Simulation summary

Compound; Symmetry; Case; Functional; Remark; Result
perovskite modification of BaTiO3; -; film of Cm symmetry, (001) orientation, epitaxially clamped to SrMoO3; r²SCAN+rVV10; not checked against measurements; "strain energy relative to the stress-free cell 5.4 meV per formula unit; mean in-plane stress (positive if tensile) -1.3 GPa; imposed biaxial strain (positive if tensile) -1.11 %"
4H-SiC; P6_3mc; O_i, ground-state structure at each charge state q; DD-r²SCAN; not checked against measurements; "transition level above valence band (+1/0) 0.64 eV; pressure coefficient of the transition level's height above the valence band (+1/0) -1 meV/GPa; pressure coefficient of the transition level's depth below the conduction band (+1/0) 4 meV/GPa"
In-Ga-Zn oxide (amorphous, 2:1:3 metal atomic ratio); -; In atom (bonded to 6 O at 2.17 to 2.38 Å), quenched, defect-free, sample ID 2; r2SCAN meta-GGA; "such values missed their lab check, which had only other elements; a learned potential made the glass"; "quadrupole coupling C_Q of ¹¹⁵In 131 MHz; field-gradient asymmetry η 0.46"
a 5-atom Al cluster on bare GaAs(110); -; lowest form found, unreacted with the surface; r²SCAN+rVV10; "this method missed its lab check; the flat form isn't level"; "binding energy per atom against isolated adatoms (positive if bound) 0.70 eV; energy per atom relative to the bulk metal 0.73 eV; binding energy per atom against free atoms (positive if bound) 3.00 eV; energy to split into adsorbed clusters of 3 and 2 atoms 1.52 eV"
a 3-atom Au cluster on Ti(0001); -; lowest form found, unreacted with the surface; DFT (PBEsol); "the same calculation in r2SCAN+rVV10 missed its lab check; the program warned about an electronic state; the slab's magnetism may be an artefact"; "binding energy per atom against isolated adatoms (positive if bound) -0.01 eV; energy to detach one atom as an isolated adatom 0.01 eV; energy per atom relative to the bulk metal -0.95 eV; binding energy per atom against free atoms (positive if bound) 4.68 eV"
alpha-Al2O3; R-3c; Cl on O's site next to interstitial H, charge +1, spin 1/2, about C1 symmetry, nucleus: Cl with 4 Al at 2.14 to 2.26 Å, part of the defect, 3.64 Å from the atom with the most spin; HSE06 hybrid DFT; this charge is never the stable one; "quadrupole coupling eQVzz/h of ³⁵Cl 13.6 MHz; field-gradient asymmetry η 0.65; net spin on the atom (in its Voronoi cell) 0.000 electrons"
α-cristobalite SiO2(101) with 2.4 OSiMe3 and 2.4 OH per nm²; -; etch step (*O)Si(CH3)3 + HF(g) + NH3(g) → (*O)SiF(CH3)2 + CH4(g) + NH3(g) (HF replacing CH3, with NH3 as the proton's relay), 1.63 nm² cell; rev-vdW-DF2//r²SCAN+rVV10; "r2SCAN+rVV10 missed its lab check on barriers; a higher saddle may lie on the way"; "activation barrier (from the adsorbed state) 2.19 eV; transition-state energy (relative to the separated reactants) 0.71 eV; reverse barrier (from the adsorbed products) 3.10 eV"
antipolar orthorhombic (Pbca) Hf0.5Zr0.5O2 with Gd on 12.5% of the cation sites and compensating vacancies on 3.12% of the O sites; -; stress-free, one quasi-random Hf14Zr14Gd4O62 cell; r²SCAN+rVV10; -; "effective coordination number of Gd 6.7; mean bond length of Gd 2.317 Å; effective coordination number of Hf 6.6; mean bond length of Hf 2.126 Å; effective coordination number of Zr 6.6; mean bond length of Zr 2.143 Å"